Simulation summary

Na2Li2NiF6 (P-31m) was studied in r2SCAN+U, where its hole eff. mass (ab plane) equals 49 m_0 and its c-axis hole effective mass equals 48 m_0.
Within DFT-r2SCAN, CaMg2Cu9 (P63/mmc) is found to have an intraband plasma frequency of 5.15 eV, a Fermi-surface rms average of v_F of 6.61 ×10⁵ m/s, a λ × ρ_0 of 13.1 ×10⁻¹⁶ Ω m², a minimum plasma frequency of 4.47 eV, a ħω_p (max) of 6.28 eV and a ρ × λ (best axis) of 9.71 ×10⁻¹⁶ Ω m².
YPd5P (P4/mmm) was studied in DFT-r2SCAN, where its volume per atom equals 16 Å3/atom.
Within DFT-r2SCAN, YOsB4 (Pbam) is found to have a DOS at the Fermi level (SOC included) of 0.14 per eV per atom and a spin-orbit-corrected cohesive energy E_coh of 6.73 eV atom⁻¹.
Within r2SCAN+rVV10, Cs3Rb2NpS6 (C2/m) is found to have a neptunium 5f band centre (filled states only, valence band top at zero) of -1.09 eV, a 3p-projected electron count per S site in the occupied bands of 4.7 and a sulfur 3p band centre (filled states only, valence band top at zero) of -1.29 eV.
Within r2SCAN+rVV10, tin oxalate (C2/c) is found to have a shear modulus G of 9.6 GPa, a Young's modulus of elasticity of 25.0 GPa, a Poisson ratio (ν) of 0.30, a theoretical density of 3.68 g/cc, a bulk modulus of 19.0 GPa and an A^U of 10.
Fe2Ni2PdPt2 (C2/m) was studied in DFT-r2SCAN (remark: metallic, and in good metals electrons carry most of the heat), where its bulk/shear modulus ratio equals 3.16, its longitudinal sound velocity equals 4.75 km/s, its shear sound velocity equals 2.24 km/s, its mean acoustic wave velocity equals 2.52 km/s, its T_Debye equals 318 K and its κ_min equals 0.92 W/m-K.
terbium tetraboride (P4/mbm) was studied in DFT-r2SCAN, where its B–B nearest-neighbor distance equals 1.64 Å and its shortest Tb–B distance equals 2.73 Å.
Within DFT-r2SCAN, Y5Ir4Ge10 (P4/mbm) is found to have a bulk elastic modulus of 126 GPa.
LaPd4Cu2 (I4/mmm) was studied in DFT-r2SCAN, where its mean Bader charge on lanthanum atoms equals 1.58 e, its mean Bader charge on palladium atoms equals -0.45 e and its mean Bader charge on copper atoms equals 0.11 e.
Within r2SCAN+U, BaFe4O7 (P63/m) is found to have an energy separation to the next valence band of the same spin of 0.66 eV.
SrPdGa (Pbcm) was studied in DFT-r2SCAN, where its 4d-projected electron count per Pd site in the occupied bands equals 9.4, its centroid of the occupied Pd 4d PDOS (E_F = 0) equals -3.33 eV, its 4s-projected electron count per Ga site in the occupied bands equals 1.3, its centroid of the occupied Ga 4s PDOS (E_F = 0) equals -6.37 eV, its 4p-projected electron count per Ga site in the occupied bands equals 2.5 and its centroid of the occupied Ga 4p PDOS (E_F = 0) equals -2.53 eV.